Computed values

DD-PBE0 on HSE06 geometries predicts that a defect pair of Zr substituting for Si and the Si vacancy in α-quartz SiO$_2$ (charge -1, spin 1/2, about C1 symmetry, nucleus: Si with 4 O at 1.61 Å, 3.26 Å from the atom with the most spin) (remark: the isotropic part lacks core polarization) has an isotropic ²⁹Si hyperfine parameter A$_{iso}$ of 0.28 MHz and an axial spin-dipolar term b of the ²⁹Si A-tensor (A∥ = a$_{iso}$ + 2b) of -0.35 MHz. r2SCAN on HSE06 geometries predicts that In on Si's site next to Sn on Si's site in diamond cubic Si (space group Fd-3m) (charge 0, spin 1/2, about C3v symmetry, nucleus: Si with 4 Si at 2.35 to 2.36 Å, 3.76 Å from the atom with the most spin, mean of 3 alike) (remark: the isotropic part lacks core polarization) has an isotropic ²⁹Si hyperfine parameter A$_{iso}$ of -13.4 MHz and an axial spin-dipolar term b of the ²⁹Si A-tensor (A∥ = a$_{iso}$ + 2b) of -4.18 MHz. DD-PBE0 on HSE06 geometries gives B on C's site next to a vacancy of C in 4H-SiC (space group P63mc) (4H polytype, charge 0, spin 1/2, on the quasi-cubic site of C and the quasi-cubic site of C, about C1 symmetry, nucleus: Si with 2 C at 1.87 Å and 1 B at 1.92 Å, 3.23 Å from the atom with the most spin) (remark: the isotropic part lacks core polarization) an isotropic ²⁹Si hyperfine parameter A$_{iso}$ of -87.7 MHz and an axial spin-dipolar term b of the ²⁹Si A-tensor (A∥ = a$_{iso}$ + 2b) of -10.1 MHz. r2SCAN on HSE06 geometries gives a defect pair of Mg substituting for Si and O substituting for N in β-Si$_3$N$_4$ (charge 0, spin 1/2, on the N site with 3 Si at a mean 1.74 Å, about C1 symmetry, nucleus: Si with 4 N at 1.72 to 1.74 Å, 1.74 Å from the atom with the most spin, the lower in isotropic coupling's size of 2 such) (remark: the isotropic part lacks core polarization) an isotropic ²⁹Si hyperfine parameter A$_{iso}$ of 26.6 MHz and an axial spin-dipolar term b of the ²⁹Si A-tensor (A∥ = a$_{iso}$ + 2b) of 0.39 MHz.